{"formula": "Mo(110) slab with a p(2×1) array of O adatoms in threefold-coordinated hollows (½ monolayer)", "case": "C atom (in C12H10Co2O6; bonded to O and Co; one of 5 alike) of reacted dicobalt hexacarbonyl tert-butylacetylene (rearranged), areal coverage of 0.55 per square nanometer", "xc": "r²SCAN+rVV10", "remark": "other products may be lower", "length of the C–O bond [Å]": 1.14, "length of the C–Co bond [Å]": 1.78, "height relative to the topmost heavy atom of the surface before adsorption [Å]": 2.5}